| crystal | space group | theory | result |
|---|---|---|---|
| AgAu₄Sn | C2/m | DFT (r2SCAN) | plasma frequency 7.10 eV; rms Fermi velocity 10.8 ×10⁵ m/s; resistivity times mean free path 11.0 ×10⁻¹⁶ Ω m²; lowest plasma frequency 6.70 eV; highest plasma frequency 7.34 eV; resistivity times mean free path along best axis 10.4 ×10⁻¹⁶ Ω m² |
| Ba₂In₂Bi₅ | P4/mmm | r2SCAN+rVV10 | plasma frequency 4.47 eV; rms Fermi velocity 6.37 ×10⁵ m/s; resistivity times mean free path 17.8 ×10⁻¹⁶ Ω m²; lowest plasma frequency 3.30 eV; highest plasma frequency 4.96 eV; resistivity times mean free path along best axis 15.5 ×10⁻¹⁶ Ω m² |
| MgNiIr₂B | P4/mmm | DFT (r2SCAN) | plasma frequency 3.37 eV; rms Fermi velocity 4.38 ×10⁵ m/s; resistivity times mean free path 20.2 ×10⁻¹⁶ Ω m²; lowest plasma frequency 3.20 eV; highest plasma frequency 3.45 eV; resistivity times mean free path along best axis 20.0 ×10⁻¹⁶ Ω m² |
| LaPdZnSi₂ | I-4m2 | DFT (r2SCAN) | plasma frequency 4.29 eV; rms Fermi velocity 7.28 ×10⁵ m/s; resistivity times mean free path 20.0 ×10⁻¹⁶ Ω m²; lowest plasma frequency 3.92 eV; highest plasma frequency 4.46 eV; resistivity times mean free path along best axis 19.8 ×10⁻¹⁶ Ω m² |
| Y₂NiCu₂ | C2/m | DFT (r2SCAN) | plasma frequency 3.35 eV; rms Fermi velocity 3.79 ×10⁵ m/s; resistivity times mean free path 17.6 ×10⁻¹⁶ Ω m²; lowest plasma frequency 2.92 eV; highest plasma frequency 3.88 eV; resistivity times mean free path along best axis 13.7 ×10⁻¹⁶ Ω m² |
| Pt₅SnSi | P4/mmm | DFT (r2SCAN) | plasma frequency 2.81 eV; rms Fermi velocity 6.01 ×10⁵ m/s; resistivity times mean free path 40.5 ×10⁻¹⁶ Ω m²; lowest plasma frequency 2.62 eV; highest plasma frequency 3.17 eV; resistivity times mean free path along best axis 33.1 ×10⁻¹⁶ Ω m² |
| AuGeTe | Pmn2₁ | r2SCAN+rVV10 | plasma frequency 3.72 eV; rms Fermi velocity 6.62 ×10⁵ m/s; resistivity times mean free path 25.5 ×10⁻¹⁶ Ω m²; lowest plasma frequency 1.42 eV; highest plasma frequency 5.02 eV; resistivity times mean free path along best axis 15.6 ×10⁻¹⁶ Ω m² |
| LaMg₆Zn₄ | P-6m2 | DFT (r2SCAN) | plasma frequency 4.60 eV; rms Fermi velocity 8.11 ×10⁵ m/s; resistivity times mean free path 19.5 ×10⁻¹⁶ Ω m²; lowest plasma frequency 4.03 eV; highest plasma frequency 5.57 eV; resistivity times mean free path along best axis 13.2 ×10⁻¹⁶ Ω m² |
| Co₂IrAl₄ | R-3m | DFT (r2SCAN) | plasma frequency 3.39 eV; rms Fermi velocity 3.16 ×10⁵ m/s; resistivity times mean free path 15.9 ×10⁻¹⁶ Ω m²; lowest plasma frequency 2.43 eV; highest plasma frequency 3.79 eV; resistivity times mean free path along best axis 13.1 ×10⁻¹⁶ Ω m² |
| La₂Pt₃AlSn₄ | P-4m2 | DFT (r2SCAN) | plasma frequency 4.25 eV; rms Fermi velocity 6.75 ×10⁵ m/s; resistivity times mean free path 19.4 ×10⁻¹⁶ Ω m²; lowest plasma frequency 2.91 eV; highest plasma frequency 4.78 eV; resistivity times mean free path along best axis 16.0 ×10⁻¹⁶ Ω m² |
| TiMoC₂ | R3m | DFT (r2SCAN) | plasma frequency 1.29 eV; rms Fermi velocity 3.72 ×10⁵ m/s; resistivity times mean free path 139 ×10⁻¹⁶ Ω m²; lowest plasma frequency 0.72 eV; highest plasma frequency 1.49 eV; resistivity times mean free path along best axis 115 ×10⁻¹⁶ Ω m² |
| Ba₂CaPt₄Sb₃ | P-4m2 | r2SCAN+rVV10 | plasma frequency 3.48 eV; rms Fermi velocity 5.05 ×10⁵ m/s; resistivity times mean free path 22.1 ×10⁻¹⁶ Ω m²; lowest plasma frequency 2.88 eV; highest plasma frequency 3.74 eV; resistivity times mean free path along best axis 17.4 ×10⁻¹⁶ Ω m² |
| CaPtIn₆ | P4/mmm | DFT (r2SCAN) | plasma frequency 5.05 eV; rms Fermi velocity 8.82 ×10⁵ m/s; resistivity times mean free path 18.3 ×10⁻¹⁶ Ω m²; lowest plasma frequency 4.80 eV; highest plasma frequency 5.17 eV; resistivity times mean free path along best axis 17.3 ×10⁻¹⁶ Ω m² |
| K₃Cu₂PdBr₉ | P-3m1 | r2SCAN+U+rVV10 | plasma frequency 1.80 eV; rms Fermi velocity 3.55 ×10⁵ m/s; resistivity times mean free path 56.5 ×10⁻¹⁶ Ω m²; lowest plasma frequency 1.78 eV; highest plasma frequency 1.82 eV; resistivity times mean free path along best axis 53.6 ×10⁻¹⁶ Ω m² |
| Np₂Sb | P6₃/mmc | DFT (r2SCAN) | plasma frequency 2.40 eV; rms Fermi velocity 1.80 ×10⁵ m/s; resistivity times mean free path 16.0 ×10⁻¹⁶ Ω m²; lowest plasma frequency 1.90 eV; highest plasma frequency 2.62 eV; resistivity times mean free path along best axis 13.1 ×10⁻¹⁶ Ω m² |
| Y₂Ni₄RhSi₃ | P-4m2 | DFT (r2SCAN) | plasma frequency 4.29 eV; rms Fermi velocity 3.73 ×10⁵ m/s; resistivity times mean free path 10.5 ×10⁻¹⁶ Ω m²; lowest plasma frequency 2.65 eV; highest plasma frequency 4.91 eV; resistivity times mean free path along best axis 8.29 ×10⁻¹⁶ Ω m² |
| CaNiGa3Ge | I4mm | DFT (r2SCAN) | plasma frequency 4.34 eV; rms Fermi velocity 6.50 ×10⁵ m/s; resistivity times mean free path 18.0 ×10⁻¹⁶ Ω m²; lowest plasma frequency 3.17 eV; highest plasma frequency 4.82 eV; resistivity times mean free path along best axis 14.8 ×10⁻¹⁶ Ω m² |
| Pd₈BBi₂ | C2/m | DFT (r2SCAN) | plasma frequency 4.13 eV; rms Fermi velocity 5.32 ×10⁵ m/s; resistivity times mean free path 16.5 ×10⁻¹⁶ Ω m²; lowest plasma frequency 3.27 eV; highest plasma frequency 5.40 eV; resistivity times mean free path along best axis 10.5 ×10⁻¹⁶ Ω m² |
| LaAgZn | C2/m | DFT (r2SCAN) | plasma frequency 3.63 eV; rms Fermi velocity 4.09 ×10⁵ m/s; resistivity times mean free path 17.6 ×10⁻¹⁶ Ω m²; lowest plasma frequency 3.04 eV; highest plasma frequency 3.99 eV; resistivity times mean free path along best axis 16.2 ×10⁻¹⁶ Ω m² |
| Mg₃PtIn₃Ge₂ | P-62m | DFT (r2SCAN) | plasma frequency 4.00 eV; rms Fermi velocity 9.30 ×10⁵ m/s; resistivity times mean free path 30.1 ×10⁻¹⁶ Ω m²; lowest plasma frequency 3.23 eV; highest plasma frequency 5.21 eV; resistivity times mean free path along best axis 18.9 ×10⁻¹⁶ Ω m² |
| MnCu₂Au₂ | C2/m | DFT (r2SCAN) | plasma frequency 6.86 eV; rms Fermi velocity 9.39 ×10⁵ m/s; resistivity times mean free path 10.4 ×10⁻¹⁶ Ω m²; lowest plasma frequency 6.68 eV; highest plasma frequency 7.12 eV; resistivity times mean free path along best axis 9.68 ×10⁻¹⁶ Ω m² |
| CaLa₃Bi₄ | Pm-3m | r2SCAN+rVV10 | plasma frequency 2.55 eV; rms Fermi velocity 3.89 ×10⁵ m/s; resistivity times mean free path 30.8 ×10⁻¹⁶ Ω m² |
| ZrPd₄Zn₂In | P4/mmm | DFT (r2SCAN) | plasma frequency 5.28 eV; rms Fermi velocity 6.38 ×10⁵ m/s; resistivity times mean free path 12.1 ×10⁻¹⁶ Ω m²; lowest plasma frequency 4.02 eV; highest plasma frequency 5.80 eV; resistivity times mean free path along best axis 10.5 ×10⁻¹⁶ Ω m² |
| SrCoIn5 | P4/mmm | DFT (r2SCAN) | plasma frequency 3.14 eV; rms Fermi velocity 5.04 ×10⁵ m/s; resistivity times mean free path 26.8 ×10⁻¹⁶ Ω m²; lowest plasma frequency 3.12 eV; highest plasma frequency 3.15 eV; resistivity times mean free path along best axis 26.3 ×10⁻¹⁶ Ω m² |
| CoNiZn2 | Cmmm | DFT (r2SCAN) | plasma frequency 5.10 eV; rms Fermi velocity 6.22 ×10⁵ m/s; resistivity times mean free path 13.0 ×10⁻¹⁶ Ω m²; lowest plasma frequency 4.39 eV; highest plasma frequency 6.15 eV; resistivity times mean free path along best axis 9.59 ×10⁻¹⁶ Ω m² |
| YIr₄B₄ | P4₂/n | DFT (r2SCAN) | plasma frequency 2.41 eV; rms Fermi velocity 3.41 ×10⁵ m/s; resistivity times mean free path 31.0 ×10⁻¹⁶ Ω m²; lowest plasma frequency 1.69 eV; highest plasma frequency 3.42 eV; resistivity times mean free path along best axis 17.0 ×10⁻¹⁶ Ω m² |
| In₃Sn | Fm-3m | DFT (r2SCAN) | plasma frequency 9.60 eV; rms Fermi velocity 14.2 ×10⁵ m/s; resistivity times mean free path 7.91 ×10⁻¹⁶ Ω m² |
| Ba₂Zn₃Al₄Si | P-4m2 | DFT (r2SCAN) | plasma frequency 3.66 eV; rms Fermi velocity 6.02 ×10⁵ m/s; resistivity times mean free path 24.3 ×10⁻¹⁶ Ω m²; lowest plasma frequency 2.46 eV; highest plasma frequency 4.13 eV; resistivity times mean free path along best axis 19.7 ×10⁻¹⁶ Ω m² |
| W₅Mo₄Cr | P4/mmm | DFT (r2SCAN) | plasma frequency 6.00 eV; rms Fermi velocity 6.13 ×10⁵ m/s; resistivity times mean free path 9.06 ×10⁻¹⁶ Ω m²; lowest plasma frequency 5.59 eV; highest plasma frequency 6.19 eV; resistivity times mean free path along best axis 8.59 ×10⁻¹⁶ Ω m² |
| La₂Ge₅ | Cmmm | DFT (r2SCAN) | plasma frequency 3.42 eV; rms Fermi velocity 6.01 ×10⁵ m/s; resistivity times mean free path 28.4 ×10⁻¹⁶ Ω m²; lowest plasma frequency 0.98 eV; highest plasma frequency 4.35 eV; resistivity times mean free path along best axis 18.6 ×10⁻¹⁶ Ω m² |
| K₂URuO₆ | Fm-3m | DFT (r2SCAN) | plasma frequency 1.42 eV; rms Fermi velocity 2.01 ×10⁵ m/s; resistivity times mean free path 54.3 ×10⁻¹⁶ Ω m² |
| Y₂Mn₄Cu₃C₃ | C2/c | DFT (r2SCAN) | plasma frequency 1.95 eV; rms Fermi velocity 1.90 ×10⁵ m/s; resistivity times mean free path 26.3 ×10⁻¹⁶ Ω m²; lowest plasma frequency 1.05 eV; highest plasma frequency 2.32 eV; resistivity times mean free path along best axis 19.5 ×10⁻¹⁶ Ω m² |